Computed values

Crystal & Space group & System & Functional & Remark & Result \\
\hline
BaSrSnSe4 & Ama2 & (110) surface, ending in Se over Se and Se & r2SCAN+rVV10 & - & calculated E$_{gap}$ at the surface 2.39 eV \\
BaSn0.5Zr0.5(PO4)2 & C2/m & random alloy & DFT (r2SCAN) & - & ΔE$_{mix}$ 1.6 meV atom⁻¹; interaction parameter Ω 0.076 eV per shared site; theoretical density 4.10 g/cm^3; volume expansion relative to Vegard's rule -0.1 % \\
(10-1) Sr$_{6}$Te$_{3}$SeS$_{2}$ surface & C2/m, monoclinic & Sr$_{6}$Te$_{3}$SeS$_{2}$-terminated, with Sr$_{6}$Te$_{3}$SeS$_{2}$ beneath, from the bulk band edges & r2SCAN+rVV10 & - & electron affinity 2.42 eV \\
anapaite (Ca$_{2}$Fe(PO$_{4}$)$_{2}$·4H$_{2}$O) & - & (001) surface, O-terminated, with OH beneath, from the bulk band edges & hybrid DFT (HSE06) & - & electron affinity 1.83 eV \\
Zr$_{5}$Pb$_{3}$S & P6$_{3}$/mcm, hexagonal & single strontium impurity atom & DFT (r2SCAN) & it replaces Zr & enthalpy of solution at saturation 1.04 eV; misfit volume ΔV 14.4 Å³ per solute atom \\
AgHg$_{2}$AlSe$_{4}$ & I-42m, tetragonal & - & r2SCAN+rVV10 & - & E$_{form}$ -0.47 eV/atom \\
(100) C15 HfFe$_{2}$ surface & - & terminated by half a layer of Hf, with 2 Fe beneath & DFT (r2SCAN) & - & electron work function 3.85 eV \\
SrCu$_{2}$O$_{2}$ & I4$_{1}$/amd, tetragonal & Cu vacancy (V$_{\mathrm{Cu}}$), defect formation energy minimized over growth conditions & r2SCAN with HSE06 band edges & further charges may be stable & formation energy ΔE$_{f}$ with the Fermi level at the center of the bandgap 0.41 eV \\
ZrF$_{4}$ & P2$_{1}$/c, monoclinic & F vacancy (V$_{\mathrm{F}}$), 4e site (0.14, 0.66, 0.52) & r2SCAN with HSE06 band edges & - & no. of unpaired e⁻ (charge +1) 0.00; no. of unpaired e⁻ (charge 0) 1 \\
HfSiSe$_{0.5}$S$_{0.5}$ & P4/nmm, tetragonal & random solid solution & r2SCAN+rVV10 & - & ΔE$_{mix}$ 9.5 meV atom⁻¹; interaction parameter Ω 0.115 eV per shared site; theoretical density 8.41 g/cm^3; volume expansion relative to Vegard's rule 0.1 % \\
chalcopyrite ZnGeP2 & I-42d & Zn migration by the interstitial mechanism, charge: 2, path: the easiest & r2SCAN on a learned potential's paths & - & diffusion barrier 0.38 eV \\
NiC2O4 & P21/c & (010) surface, ending in 2 O over C, from the bulk band edges & hybrid DFT (HSE06) & - & ionization potential (IP) 9.29 eV \\
(110) Al$_{2}$SiTe surface & I-42d, tetragonal & Al-terminated, with SiTe beneath, from the bulk band edges & r2SCAN+rVV10 & - & electron affinity 3.92 eV \\
Bi6Cr2O15 & Ccc2 & (100) surface, ending in half a plane of O over O, from the bulk band edges & hybrid DFT (HSE06) & - & ionization potential (IP) 7.46 eV \\
Sr2RhIrSi2 & P-4m2 & - & r2SCAN+rVV10 & - & atomic volume 24.2 Å³/atom \\
Cu$_{2}$TiTe$_{3}$ & C2/m, monoclinic & N substituting for Te (N$_{\mathrm{Te}}$), atomic position 4i: 0.09, 0, 0.83 & r2SCAN with HSE06 band edges & - & trap level E$_{t}$ − E$_{v}$ (0/1-) 0.01 eV; trap depth E$_{c}$ − E$_{t}$ (0/1-) 0.38 eV \\
Lu$_{3}$Ga$_{5}$O$_{12}$ garnet & - & Mg substituting for Lu (Mg$_{\mathrm{Lu}}$) & r2SCAN with HSE06 band edges & further charges may be stable & emission FWHM at 300 K for electron capture in charge state 0 0.69 eV \\
(20-1) Sr$_{2}$In$_{2}$O$_{5}$ surface & C2/m, monoclinic & terminated by half a layer of O, with Sr beneath, from the bulk band edges & DFT (r2SCAN) & - & ionization potential (IP) 3.44 eV \\
GaN & - & Li at an interstitial site (Li$_{\mathrm{i}}$) & DD-RSH-CAM & - & trap level E$_{t}$ − E$_{v}$ (1+/0) 3.60 eV; trap depth E$_{c}$ − E$_{t}$ (1+/0) 0.03 eV \\
(11-22) Al$_{2}$(HPO$_{3}$)$_{3}$ surface & P6$_{3}$/m, hexagonal & H-terminated, with 2 O (out of PO$_{3}$), Al$_{2}$HPO$_{2}$ (out of Al$_{2}$HP$_{2}$O$_{2}$), O, P (out of Al$_{2}$HP$_{2}$O$_{2}$), PO (out of PO$_{3}$), H and 2 O beneath, from the bulk band edges & DFT (r2SCAN) & - & ionization potential (IP) 7.56 eV \\
(001) CdZnS$_{2}$ surface & P-4m2, tetragonal & terminated by half a layer of Zn, with S beneath, from the bulk band edges & hybrid DFT (HSE06) & - & ionization potential (IP) 6.31 eV \\
BaGeTeO6 & P-6c2 & Sb on Te's site & r2SCAN with HSE06 band edges & further charges may be stable & trap level E$_{t}$ − E$_{v}$ (0/1-) 1.78 eV; trap depth E$_{c}$ − E$_{t}$ (0/1-) 3.17 eV \\
PdGeO4 & C2/m & F on O's site, site 4i at 0.11 0 0.38, in equilibrium with the phases into which the crystal would decompose & r2SCAN+rVV10 with HSE06 band edges & - & defect formation energy at the valence band maximum (q = +1) -1.20 eV; defect formation energy at the valence band maximum (q = 0) 0.83 eV; defect formation energy at the valence band maximum (q = -1) 4.01 eV \\
Ca5Ge3O11 & P-1 & N on O's site, site 2i at 0.37 0.34 0.42 & r2SCAN with HSE06 band edges & - & zero-phonon transition energy for electron capture by the q = 0 defect 3.59 eV; relaxation energy E$_{rel}$ (electron capture, initial charge 0) 1.36 eV; average phonon energy for electron capture in charge state 0 58 meV; lower bound on the Huang–Rhys factor S for electron capture in charge state 0 23.4; classical barrier for electron capture by multiphonon emission at a center of charge 0 0.92 eV; E$_{em}$ (radiative e⁻ capture, initial charge 0) 2.24 eV \\
(10-10) BiCoSeO$_{6}$ surface & P-31c, trigonal & terminated by half a layer of Bi$_{2}$O$_{4}$, with CoSe beneath & r2SCAN+U & - & surface energy per unit area 0.99 J m⁻² \\
Ge5Si11 & Cm & In on Ge's site, site 2a at 0.87 0 0.06, in the growth that favours it most & r2SCAN with HSE06 band edges & - & formation energy ΔE$_{f}$ with the Fermi level at the center of the bandgap 0.99 eV \\
C$_{6}$H$_{8}$CdCl$_{2}$N$_{2}$ & P2$_{1}$/m, monoclinic & neutral H vacancy (V$_{\mathrm{H}}$), Wyckoff 4f, x = 0.46, y = 0.11, z = 0.15, hydrogen-rich growth conditions & r2SCAN+rVV10 & - & unrelaxed defect formation energy 2.15 eV; total moment difference (final − initial) 1 μB \\
antiperovskite Mg$_{3}$BiN & - & N-on-Bi antisite defect (N$_{\mathrm{Bi}}$) & r2SCAN with HSE06 band edges & - & trap level E$_{t}$ − E$_{v}$ (2+/0) 0.24 eV; trap depth E$_{c}$ − E$_{t}$ (2+/0) 1.02 eV \\
(01-12) LiBiF$_{6}$ surface & R-3, rhombohedral & terminated by half a layer of F, with 2 F and LiBi beneath & DFT (r2SCAN) & - & outward relaxation of surface F atoms relative to the slab center 0.07 Å \\
(100) Cu$_{3}$Sn surface & Pm-3m, cubic & terminated by 2 Cu, with CuSn beneath & DFT (r2SCAN) & - & electron work function 4.39 eV \\
Au$_{2}$O(SeO$_{3}$)$_{2}$ & Pba2, orthorhombic & Cu at an interstitial site (Cu$_{\mathrm{i}}$) & r2SCAN+rVV10 with HSE06 band edges & further charges may be stable & no. of unpaired e⁻ (charge +2) 1; no. of unpaired e⁻ (charge +1) 0.00; no. of unpaired e⁻ (charge 0) 1 \\
Bi$_{12}$SiO$_{20}$ & I23, cubic & N substituting for O (N$_{\mathrm{O}}$), 8c site (0.2, 0.2, 0.2), most favorable growth conditions for this defect & r2SCAN with HSE06 band edges & further charges may be stable & defect formation energy at the valence band maximum (q = +3) -0.36 eV; defect formation energy at the valence band maximum (q = +2) 0.91 eV; defect formation energy at the valence band maximum (q = +1) 2.71 eV; defect formation energy at the valence band maximum (q = 0) 3.51 eV; defect formation energy at the valence band maximum (q = -1) 4.49 eV \\